Relaxed structures from a DFT study of S on Zn's site at the S core of the 30° Shockley partial in ZnS (F-43m)

They can include metastable forms and reference structures, such as a clean host or a free molecule. Learned potentials proposed many of the starting structures, and made any amorphous part.

The defect in the dipole's cell (S289Zn287), relaxed in r2SCAN:
576
Lattice="20.4859 -18.6917 0.9476 19.2474 18.6917 -1.1336 0 0 15.2456" pbc="T T T"
Zn 12.67 9.685 -0.47
Zn 25.903 9.772 -0.524
S 12.695 12.047 -0.466
S 25.913 12.085 -0.481
S 21.542 5.828 -0.368
Zn 17.092 6.577 -0.377
Zn 23.719 6.638 -0.425
S 17.103 8.924 -0.405
S 23.714 8.959 -0.442
Zn 19.302 9.707 -0.397
S 19.325 12.044 -0.376
Zn 14.916 12.798 -0.392
Zn 21.528 12.843 -0.4
Zn 21.581 3.5 -0.283
S 21.572 15.174 -0.333
Zn 17.19 15.932 -0.301
S 24.014 -0.402 -0.077
Zn 19.559 0.376 -0.093
Zn 26.141 0.442 -0.108
Zn 17.545 -2.732 0.096
Zn 24.192 -2.74 0.111
S 15.377 -3.538 0.158
S 28.749 -3.436 0.215
S 11.164 -0.518 0.163
Zn 28.736 -5.823 0.302
S 13.264 -6.667 0.37
Zn 11.134 -2.842 0.412
Zn 30.991 -2.777 0.537
Zn 8.873 -5.824 0.562
S 35.449 -3.544 0.626
S 8.898 -3.511 0.653
Zn 4.536 -2.707 0.753
S 31.178 -0.399 0.809
S 37.78 -0.417 0.759
S 12.88 0.422 0.817
Zn 35.613 0.377 0.804
S 4.621 -0.375 0.852
Zn 2.452 0.408 0.913
Zn 9.172 0.33 1.046
S 35.75 2.705 0.985
Zn 4.848 3.515 1.09
Zn 31.466 3.598 1.114
S 9.335 2.679 1.217
S 31.443 5.89 1.185
Zn 7.126 6.598 1.243
Zn 29.249 0.626 1.314
S 29.249 2.87 1.347
Zn 11.603 3.383 1.401
S 11.549 5.793 1.413
Zn 27.009 6.682 1.356
S 13.777 8.912 1.443
S 27.003 8.984 1.371
Zn 24.816 12.865 1.437
S 18.215 5.795 1.537
S 24.841 5.853 1.477
Zn 13.759 6.545 1.468
Zn 20.404 6.588 1.534
S 20.407 8.925 1.508
Zn 15.984 9.68 1.496
Zn 22.599 9.73 1.47
S 16.014 12.03 1.514
S 22.616 12.056 1.498
Zn 18.224 12.813 1.532
S 16.024 2.664 1.56
S 22.716 2.713 1.628
Zn 18.222 3.449 1.606
Zn 24.865 3.54 1.552
S 18.273 15.153 1.598
Zn 20.488 15.958 1.579
S 20.709 -0.406 1.822
S 27.317 -0.382 1.824
Zn 16.241 0.344 1.789
Zn 22.87 0.39 1.807
S 23.097 -15.948 2.025
S 18.679 -3.516 2.008
S 25.355 -3.487 2.034
Zn 20.86 -2.735 1.982
Zn 18.714 -15.181 2.06
S 18.766 -12.852 2.131
S 25.379 -12.83 2.112
Zn 20.974 -12.058 2.1
S 20.988 -9.722 2.121
Zn 23.193 -8.945 2.123
S 23.185 -6.601 2.088
Zn 18.741 -5.843 2.093
Zn 25.388 -5.842 2.123
Zn 14.293 -2.95 2.114
Zn 27.561 -2.75 2.083
Zn 14.41 -12.051 2.216
S 27.622 -9.729 2.185
Zn 16.586 -8.95 2.171
S 16.554 -6.632 2.156
S 29.849 -6.597 2.224
S 14.391 -9.744 2.258
Zn 29.836 -8.971 2.273
Zn 12.152 -5.935 2.296
S 12.12 -3.646 2.328
S 14.121 -0.616 2.252
Zn 9.961 -8.951 2.398
Zn 32.077 -5.882 2.383
S 32.114 -3.517 2.446
S 9.941 -6.65 2.455
Zn 34.358 -2.776 2.534
S 5.599 -3.51 2.644
Zn 7.811 -2.696 2.588
S 34.486 -0.426 2.698
Zn 32.355 0.424 2.737
Zn 38.893 0.386 2.671
S 1.334 -0.394 2.809
S 7.833 -0.392 2.784
Zn 5.705 0.415 2.779
Zn 34.699 3.515 2.9
S 5.935 2.75 3.001
S 32.481 2.732 3.003
Zn 8.207 3.445 3.106
Zn 30.343 6.67 3.107
S 8.217 5.816 3.158
S 28.134 5.921 3.25
S 10.449 8.941 3.247
Zn 28.108 3.636 3.265
Zn 10.441 6.569 3.29
Zn 12.668 9.68 3.34
Zn 25.895 9.758 3.289
S 12.693 12.042 3.345
S 25.895 12.066 3.333
S 12.749 2.678 3.432
S 14.9 5.799 3.394
S 21.538 5.824 3.442
Zn 17.097 6.571 3.436
Zn 23.716 6.63 3.386
S 17.098 8.916 3.406
S 23.707 8.95 3.37
Zn 19.298 9.702 3.413
S 19.319 12.039 3.435
Zn 14.914 12.796 3.419
Zn 21.522 12.84 3.41
S 19.402 2.704 3.528
S 25.996 2.746 3.462
Zn 14.935 3.448 3.482
Zn 21.578 3.496 3.52
S 21.562 15.171 3.476
Zn 17.188 15.931 3.51
S 17.397 -0.416 3.726
S 24.012 -0.402 3.726
Zn 19.568 0.377 3.706
Zn 26.139 0.442 3.699
S 10.918 -0.542 3.786
Zn 22.004 -15.171 3.932
S 22.003 -3.504 3.898
Zn 17.567 -2.741 3.913
Zn 24.192 -2.74 3.919
S 19.787 -15.971 3.958
S 22.065 -12.833 4.001
Zn 17.684 -12.063 4.043
Zn 24.282 -12.057 4.014
S 24.303 -9.709 4.03
Zn 19.883 -8.948 4.028
S 19.863 -6.617 4
S 26.524 -6.588 4.039
Zn 22.056 -5.841 3.986
S 15.412 -3.572 4.048
S 28.75 -3.436 4.025
S 15.479 -12.858 4.111
S 17.684 -9.738 4.072
Zn 26.518 -8.95 4.08
Zn 15.455 -5.886 4.088
Zn 28.735 -5.823 4.112
Zn 12.921 0.395 4.063
Zn 13.288 -8.98 4.179
S 13.269 -6.679 4.195
S 11.075 -9.722 4.29
Zn 30.991 -2.777 4.348
Zn 11.03 -2.736 4.265
Zn 8.853 -5.85 4.383
S 35.448 -3.547 4.437
S 8.84 -3.553 4.473
Zn 4.526 -2.709 4.562
S 31.18 -0.4 4.622
S 37.779 -0.418 4.569
Zn 35.612 0.376 4.615
S 4.585 -0.376 4.674
Zn 2.425 0.409 4.731
Zn 9.104 0.321 4.811
S 35.748 2.704 4.796
Zn 4.832 3.522 4.902
Zn 31.466 3.597 4.926
S 9.316 2.686 5.031
S 31.444 5.89 4.997
Zn 29.251 0.627 5.124
Zn 7.117 6.602 5.051
S 29.25 2.871 5.157
S 11.55 5.787 5.215
Zn 27.013 6.686 5.167
S 27.009 8.987 5.183
Zn 24.811 12.866 5.249
Zn 11.562 3.41 5.277
S 24.844 5.856 5.288
Zn 13.763 6.545 5.29
Zn 20.421 6.604 5.347
S 13.774 8.908 5.254
S 20.41 8.935 5.319
Zn 15.983 9.677 5.308
Zn 22.602 9.734 5.282
S 16.011 12.027 5.325
S 22.612 12.059 5.309
Zn 18.222 12.811 5.344
S 16.111 2.704 5.406
S 22.719 2.717 5.434
Zn 18.292 3.483 5.436
Zn 24.869 3.542 5.361
S 18.233 5.819 5.352
S 18.269 15.151 5.41
Zn 20.483 15.956 5.392
S 20.716 -0.402 5.623
S 27.318 -0.38 5.631
Zn 16.323 0.379 5.647
Zn 22.877 0.394 5.613
S 23.084 -15.946 5.837
S 18.693 -3.515 5.823
S 25.355 -3.484 5.843
Zn 20.87 -2.731 5.795
S 14.189 -0.423 5.826
Zn 18.712 -15.183 5.87
S 18.765 -12.853 5.94
S 25.371 -12.824 5.924
Zn 20.973 -12.058 5.91
S 20.988 -9.723 5.931
Zn 23.192 -8.944 5.932
S 23.186 -6.6 5.897
Zn 18.751 -5.843 5.908
Zn 25.388 -5.839 5.932
Zn 14.265 -2.743 5.933
Zn 27.561 -2.747 5.891
Zn 14.412 -12.054 6.03
S 27.618 -9.726 5.995
Zn 16.592 -8.961 5.99
S 16.57 -6.646 5.986
S 29.847 -6.595 6.035
S 14.395 -9.748 6.074
Zn 29.832 -8.968 6.083
Zn 12.162 -5.881 6.104
S 12.13 -3.593 6.112
Zn 9.968 -8.94 6.212
Zn 32.076 -5.882 6.193
S 9.956 -6.64 6.267
S 32.115 -3.517 6.257
Zn 34.359 -2.776 6.346
Zn 7.794 -2.695 6.397
S 5.582 -3.509 6.457
S 34.489 -0.427 6.512
Zn 32.358 0.424 6.549
Zn 38.884 0.386 6.487
S 1.322 -0.396 6.63
S 7.822 -0.389 6.591
Zn 5.697 0.414 6.588
Zn 34.7 3.514 6.713
S 32.482 2.733 6.815
S 5.921 2.753 6.809
Zn 8.189 3.455 6.914
Zn 30.347 6.675 6.918
S 8.21 5.825 6.965
Zn 28.111 3.64 7.075
S 28.138 5.925 7.061
Zn 10.435 6.567 7.1
S 10.448 8.94 7.052
Zn 25.901 9.765 7.099
S 25.9 12.073 7.141
S 12.753 2.676 7.211
S 14.903 5.805 7.21
Zn 23.727 6.638 7.198
S 17.099 8.921 7.218
S 23.713 8.957 7.181
Zn 12.667 9.681 7.152
Zn 19.299 9.706 7.226
S 12.694 12.043 7.156
S 19.318 12.042 7.247
Zn 14.915 12.796 7.231
Zn 21.521 12.842 7.222
S 25.999 2.749 7.272
Zn 14.944 3.453 7.293
Zn 21.605 3.507 7.338
S 21.55 5.834 7.255
Zn 17.101 6.576 7.252
S 21.558 15.173 7.29
Zn 17.191 15.931 7.325
S 19.437 2.714 7.353
S 24.02 -0.399 7.534
Zn 19.615 0.387 7.53
Zn 26.145 0.445 7.509
S 10.932 -0.534 7.554
S 17.46 -0.406 7.552
Zn 21.996 -15.169 7.744
S 22.01 -3.503 7.71
Zn 17.568 -2.731 7.724
Zn 24.198 -2.737 7.731
Zn 12.983 0.349 7.688
S 19.781 -15.971 7.77
S 22.06 -12.831 7.814
Zn 24.275 -12.051 7.827
S 24.3 -9.704 7.842
Zn 19.888 -8.95 7.841
S 19.871 -6.619 7.813
S 26.522 -6.582 7.849
Zn 22.062 -5.84 7.799
S 15.405 -3.532 7.822
S 28.748 -3.429 7.835
S 15.481 -12.86 7.925
Zn 17.688 -12.069 7.857
S 17.692 -9.747 7.887
Zn 26.513 -8.944 7.889
Zn 15.449 -5.844 7.888
Zn 28.732 -5.815 7.92
Zn 13.291 -8.962 7.988
S 13.272 -6.66 7.999
S 11.081 -9.716 8.102
Zn 11.04 -2.723 8.053
Zn 8.859 -5.838 8.189
S 35.45 -3.546 8.25
Zn 30.991 -2.775 8.159
S 8.845 -3.542 8.277
Zn 4.52 -2.707 8.375
S 31.178 -0.397 8.432
S 37.784 -0.418 8.39
Zn 35.615 0.375 8.43
S 4.583 -0.374 8.49
Zn 2.423 0.41 8.546
Zn 9.131 0.332 8.594
S 35.75 2.704 8.609
Zn 4.822 3.526 8.709
Zn 31.467 3.6 8.738
S 9.311 2.696 8.828
S 31.445 5.893 8.809
Zn 29.25 0.63 8.938
Zn 7.108 6.614 8.856
S 29.25 2.874 8.97
S 11.548 5.785 9.013
Zn 27.019 6.691 8.979
S 27.014 8.993 8.994
Zn 11.566 3.394 9.069
S 24.851 5.861 9.1
Zn 13.758 6.55 9.104
S 13.775 8.913 9.065
S 20.414 8.94 9.13
Zn 15.984 9.681 9.122
Zn 22.606 9.739 9.092
S 16.014 12.031 9.137
S 22.617 12.064 9.12
Zn 24.817 12.872 9.057
S 16.115 2.706 9.213
Zn 18.293 3.485 9.247
Zn 24.881 3.548 9.176
S 18.238 5.823 9.163
Zn 20.425 6.608 9.158
Zn 18.225 12.815 9.158
S 18.275 15.155 9.225
Zn 20.491 15.96 9.209
S 22.734 2.722 9.253
S 20.748 -0.4 9.442
S 27.317 -0.377 9.446
Zn 16.318 0.372 9.442
Zn 22.902 0.399 9.429
S 14.177 -0.409 9.532
S 23.078 -15.945 9.647
S 18.701 -3.517 9.629
Zn 20.875 -2.73 9.606
Zn 18.714 -15.184 9.686
S 25.366 -12.82 9.733
Zn 20.976 -12.059 9.727
S 20.991 -9.722 9.747
Zn 23.195 -8.944 9.749
S 23.188 -6.599 9.713
Zn 18.751 -5.841 9.716
Zn 25.39 -5.838 9.747
S 25.355 -3.482 9.658
Zn 14.277 -2.718 9.724
Zn 27.562 -2.745 9.706
S 18.768 -12.854 9.757
Zn 14.412 -12.049 9.84
S 27.615 -9.715 9.802
Zn 16.592 -8.955 9.795
S 16.57 -6.641 9.779
S 29.846 -6.583 9.841
S 14.395 -9.742 9.882
Zn 29.827 -8.952 9.883
Zn 12.167 -5.866 9.91
S 12.138 -3.58 9.91
Zn 9.973 -8.934 10.021
Zn 32.077 -5.878 10.003
S 9.961 -6.633 10.074
S 32.115 -3.513 10.067
Zn 34.359 -2.774 10.157
Zn 7.803 -2.689 10.199
S 5.59 -3.503 10.266
S 34.486 -0.426 10.323
Zn 38.9 0.385 10.306
S 7.835 -0.378 10.382
Zn 5.705 0.419 10.393
Zn 32.356 0.425 10.36
S 1.343 -0.393 10.458
Zn 34.7 3.516 10.524
S 32.482 2.734 10.626
S 5.917 2.757 10.612
Zn 8.175 3.476 10.702
Zn 30.347 6.678 10.73
S 8.206 5.843 10.765
Zn 28.112 3.642 10.889
S 28.139 5.927 10.875
Zn 10.424 6.61 10.875
S 10.445 8.972 10.85
Zn 25.903 9.767 10.909
S 12.743 2.68 10.988
S 14.902 5.81 11.018
Zn 23.728 6.641 11.009
S 17.103 8.925 11.029
S 23.715 8.96 10.992
Zn 12.67 9.691 10.962
Zn 19.302 9.709 11.038
S 12.695 12.052 10.966
S 25.903 12.076 10.951
Zn 14.917 12.8 11.043
Zn 21.53 12.847 11.034
S 26.001 2.75 11.089
Zn 14.931 3.452 11.095
Zn 21.605 3.511 11.15
S 21.552 5.837 11.066
Zn 17.099 6.579 11.062
S 19.326 12.047 11.059
S 21.576 15.178 11.104
Zn 17.191 15.933 11.136
S 19.439 2.718 11.165
S 17.482 -0.408 11.335
Zn 19.624 0.391 11.331
Zn 26.146 0.446 11.327
S 10.952 -0.527 11.387
S 24.019 -0.398 11.359
S 22.007 -3.5 11.527
Zn 17.562 -2.727 11.522
Zn 24.196 -2.736 11.546
Zn 13.027 0.336 11.465
S 19.788 -15.971 11.586
Zn 22.005 -15.172 11.564
S 22.066 -12.833 11.63
Zn 24.283 -12.057 11.647
S 19.867 -6.615 11.626
Zn 22.059 -5.838 11.613
S 15.412 -3.55 11.604
S 28.749 -3.433 11.649
S 15.481 -12.858 11.734
Zn 17.687 -12.064 11.668
S 17.689 -9.74 11.697
S 24.305 -9.708 11.658
Zn 19.886 -8.946 11.653
Zn 26.519 -8.948 11.707
S 26.525 -6.585 11.664
Zn 15.454 -5.851 11.682
Zn 28.735 -5.82 11.736
Zn 13.29 -8.961 11.795
S 13.272 -6.66 11.804
Zn 11.041 -2.72 11.836
S 11.08 -9.713 11.914
Zn 8.862 -5.841 11.993
Zn 30.991 -2.776 11.971
S 8.851 -3.544 12.077
S 35.45 -3.543 12.061
Zn 4.542 -2.701 12.191
S 31.178 -0.398 12.243
S 37.781 -0.417 12.198
Zn 35.613 0.377 12.239
S 4.646 -0.369 12.329
Zn 9.126 0.376 12.331
Zn 2.47 0.405 12.371
S 35.75 2.705 12.42
Zn 4.846 3.515 12.534
Zn 31.467 3.599 12.549
S 9.296 2.724 12.608
S 31.445 5.892 12.62
Zn 7.126 6.601 12.681
Zn 29.251 0.629 12.75
S 29.25 2.873 12.782
Zn 11.533 3.499 12.792
S 11.532 5.868 12.786
Zn 27.014 6.691 12.792
S 27.012 8.994 12.806
S 24.847 5.86 12.913
Zn 13.761 6.562 12.911
S 13.779 8.927 12.875
S 20.417 8.942 12.942
Zn 15.988 9.686 12.932
Zn 22.609 9.742 12.904
S 16.017 12.035 12.948
S 22.626 12.069 12.933
Zn 24.826 12.877 12.869
S 16.105 2.704 13.009
Zn 24.872 3.546 12.99
S 18.237 5.824 12.973
Zn 20.423 6.608 12.968
Zn 18.228 12.816 12.968
S 18.277 15.155 13.034
Zn 20.492 15.958 13.017
S 22.723 2.719 13.068
Zn 18.274 3.484 13.05
Zn 16.27 0.348 13.184
Zn 22.879 0.396 13.248
S 14.186 -0.415 13.271
S 20.719 -0.399 13.269
S 27.319 -0.38 13.261
S 18.684 -3.51 13.445
Zn 20.861 -2.729 13.419
S 23.097 -15.948 13.464
Zn 18.714 -15.182 13.497
Zn 20.975 -12.057 13.538
S 23.187 -6.6 13.525
Zn 18.745 -5.835 13.527
S 25.356 -3.485 13.47
Zn 14.277 -2.655 13.466
Zn 27.562 -2.748 13.518
S 18.767 -12.852 13.567
S 25.38 -12.829 13.552
Zn 14.411 -12.049 13.65
S 20.99 -9.721 13.558
S 27.623 -9.725 13.62
Zn 16.59 -8.952 13.606
Zn 23.195 -8.944 13.559
S 16.563 -6.636 13.589
Zn 25.389 -5.84 13.559
S 14.394 -9.743 13.691
Zn 29.837 -8.968 13.708
S 29.849 -6.594 13.658
Zn 12.168 -5.875 13.714
S 12.148 -3.584 13.699
Zn 9.97 -8.932 13.834
Zn 32.077 -5.88 13.817
S 9.96 -6.63 13.886
S 32.115 -3.515 13.88
Zn 34.358 -2.774 13.968
Zn 7.836 -2.695 14.004
S 5.619 -3.494 14.084
S 34.486 -0.425 14.133
Zn 38.896 0.388 14.11
S 7.998 -0.382 14.227
Zn 5.819 0.399 14.235
Zn 32.355 0.425 14.171
S 1.336 -0.395 14.253
Zn 34.699 3.516 14.335
S 5.955 2.742 14.435
S 32.482 2.733 14.438
Zn 8.221 3.451 14.536
Zn 30.344 6.673 14.54
S 8.227 5.821 14.593
S 12.638 2.852 14.686
Zn 28.109 3.638 14.7
S 28.136 5.923 14.685
Zn 10.456 6.564 14.725
S 10.453 8.943 14.679
Zn 14.841 3.434 14.837
S 14.902 5.811 14.822
S 25.998 2.746 14.899
S 19.409 2.705 14.976
S 17.394 -0.414 15.164
S 22.003 -3.503 15.336
S 19.789 -15.969 15.395
Zn 22.007 -15.172 15.371
S 22.067 -12.833 15.439
S 19.862 -6.615 15.436
Zn 22.056 -5.84 15.423
S 15.48 -12.858 15.545
Zn 17.685 -12.062 15.479
Zn 24.284 -12.057 15.454
S 17.686 -9.738 15.508
S 24.305 -9.709 15.467
Zn 26.52 -8.951 15.518
Zn 19.883 -8.947 15.463
S 26.525 -6.588 15.475
Zn 15.444 -5.852 15.489
Zn 13.288 -8.969 15.605
S 11.077 -9.718 15.724
